Computed values

When Ca$_3$Ni$_6$SiB$_2$ (R-3m) is calculated with r2SCAN, the reflectance at a wavelength of 450 nm is 43 %, the reflectance at a wavelength of 550 nm is 49 %, the reflectance at a wavelength of 633 nm is 55 % and the reflectance at a wavelength of 650 nm is 57 %.

When Mg$_8$AgAu$_2$ (Immm) is calculated with r2SCAN, the reflectance at a wavelength of 450 nm is 74 %, the reflectance at a wavelength of 550 nm is 72 %, the reflectance at a wavelength of 633 nm is 66 % and the reflectance at a wavelength of 650 nm is 65 %.

We ran r2SCAN on ScMgZn4 (P6/mmm) and found that its reflectance at a wavelength of 450 nm is 53 %, its reflectance at a wavelength of 550 nm is 49 %, its reflectance at a wavelength of 633 nm is 55 % and its reflectance at a wavelength of 650 nm is 54 %.

When SrAuIn$_5$ (P4/mmm) is calculated with r2SCAN, the reflectance at a wavelength of 450 nm is 69 %, the reflectance at a wavelength of 550 nm is 72 %, the reflectance at a wavelength of 633 nm is 74 % and the reflectance at a wavelength of 650 nm is 74 %.

When Zr5Pb3Si (P63/mcm) is calculated with r2SCAN, the reflectance at a wavelength of 450 nm is 45 %, the reflectance at a wavelength of 550 nm is 50 %, the reflectance at a wavelength of 633 nm is 53 % and the reflectance at a wavelength of 650 nm is 54 %.

When Hf$_8$Pd$_3$Cu (P4/mmm) is calculated with r2SCAN, the reflectance at a wavelength of 450 nm is 54 %, the reflectance at a wavelength of 550 nm is 53 %, the reflectance at a wavelength of 633 nm is 59 % and the reflectance at a wavelength of 650 nm is 58 %.

When DyRu2P2 (I4/mmm) is calculated with r2SCAN, the reflectance at a wavelength of 450 nm is 40 %, the reflectance at a wavelength of 550 nm is 45 %, the reflectance at a wavelength of 633 nm is 47 % and the reflectance at a wavelength of 650 nm is 47 %.

We ran r2SCAN on Pt6Cu5Al (Cmmm) and found that its reflectance at a wavelength of 450 nm is 54 %, its reflectance at a wavelength of 550 nm is 56 %, its reflectance at a wavelength of 633 nm is 59 % and its reflectance at a wavelength of 650 nm is 60 %.

We ran r2SCAN on Zr$_2$IrGa$_2$ (P4/mnc) and found that its reflectance at a wavelength of 450 nm is 49 %, its reflectance at a wavelength of 550 nm is 49 %, its reflectance at a wavelength of 633 nm is 51 % and its reflectance at a wavelength of 650 nm is 51 %.

When La$_2$Rh$_2$Zn (Immm) is calculated with r2SCAN, the reflectance at a wavelength of 450 nm is 46 %, the reflectance at a wavelength of 550 nm is 47 %, the reflectance at a wavelength of 633 nm is 47 % and the reflectance at a wavelength of 650 nm is 48 %.

We ran r2SCAN on Zr6Ni7Al16 (Fm-3m) and found that its reflectance at a wavelength of 450 nm is 54 %, its reflectance at a wavelength of 550 nm is 56 %, its reflectance at a wavelength of 633 nm is 56 % and its reflectance at a wavelength of 650 nm is 56 %.

We ran r2SCAN on Ni2PtCu2Zn2 (C2/m) and found that its reflectance at a wavelength of 450 nm is 59 %, its reflectance at a wavelength of 550 nm is 62 %, its reflectance at a wavelength of 633 nm is 63 % and its reflectance at a wavelength of 650 nm is 63 %.

When Y$_3$RhPd$_2$InSn$_2$ (Amm2) is calculated with r2SCAN, the reflectance at a wavelength of 450 nm is 47 %, the reflectance at a wavelength of 550 nm is 47 %, the reflectance at a wavelength of 633 nm is 47 % and the reflectance at a wavelength of 650 nm is 47 %.

We ran r2SCAN on Zr$_2$CdIn (Cmmm) and found that its reflectance at a wavelength of 450 nm is 44 %, its reflectance at a wavelength of 550 nm is 45 %, its reflectance at a wavelength of 633 nm is 45 % and its reflectance at a wavelength of 650 nm is 45 %.

We ran r2SCAN on CaNiPd$_2$Ga$_4$ (R-3m) and found that its reflectance at a wavelength of 450 nm is 46 %, its reflectance at a wavelength of 550 nm is 52 %, its reflectance at a wavelength of 633 nm is 53 % and its reflectance at a wavelength of 650 nm is 55 %.

We ran r2SCAN on ZrIr5 (Cmmm) and found that its reflectance at a wavelength of 450 nm is 61 %, its reflectance at a wavelength of 550 nm is 63 %, its reflectance at a wavelength of 633 nm is 65 % and its reflectance at a wavelength of 650 nm is 65 %.